{"formula": "In4PAs2Sb", "sg": "Pmm2", "case": "neutral Sb vacancy, 32-atom cell", "xc": "PBEsol0", "remark": "doubtful", "calculated largest gap near EF [eV]": 1.005, "total spin magnetic moment of the cell [μ_B]": 1}
{"formula": "Cs6Cl5Br", "sg": "Cmmm", "case": "substitutional Se on the Cl site (site 2 of 3), 10% Se-doped", "xc": "DFT (PBEsol)", "unit-cell parameter a [Å]": 8.226, "cell parameter along the b axis [Å]": 24.71, "c-axis lattice parameter [Å]": 4.109, "average nearest-neighbor distance at the 8-coordinate dopant site [Å]": 3.616, "change in cell volume per atom [%]": 1.317}
{"formula": "CoNi2Si6", "sg": "Immm", "case": "(1 0 0) surface, t_film = 7.6 Å", "xc": "DFT (LDA)", "electronic density of states near the Fermi level (within about 0.2 eV) [states/eV per atom]": 0.266}
{"formula": "GeSiN2O", "sg": "P21", "xc": "DFT (PBEsol)", "average volume per atom [Å3/atom]": 13}